Calculated properties

ωB97X-D3(BJ) predicts that an intermediate of the gas-phase reaction CoCp(CO)2 + Si(OH)(OSiH3)3 → Co(OH)(CO)2 + Si(OSiH3)3(cyclo[CHCHCHCHCH]) (singlet, with both the old and the new bonds, off the path; second reactant: a molecular model of a lone silanol; surface modeled: silica) has a length of the Co–C bond that is cleaved in the reaction of 2.04 Å, a Co-C Mayer bond order (bond broken by the reaction) of 2.39, a length of the Si–O bond that is cleaved in the reaction of 1.90 Å, a Si-O Mayer bond order (bond broken by the reaction) of 0.71, a d(Co–O) for the bond formed by the reaction of 2.00 Å and a Co-O Mayer bond order (bond formed by the reaction) of 0.47.